Computed values

r²SCAN gives a (111) film of Mg8SiSn3 (about 12 Å thick, with Cd for the outermost Mg) an EA of 3.68 eV. PBEsol predicts that the (100) facet of In₂GaAlTe₄ (C2) (film thickness 10.5 Å) (remark: doubtful: the cells may differ in a second way, such as a distortion that only some of them made, so their differences needn't come from the stated change) has an EA of 4.87 eV. PBEsol gives the (100) surface of Rb2SrSn2Se4 (C2/m) (7.9 Å film) an EA of 3.22 eV. PBEsol+D3(BJ) predicts that the (101̄0) facet of LiCl (P6₃/mmc) (film thickness 12.3 Å) has an EA of 1.92 eV.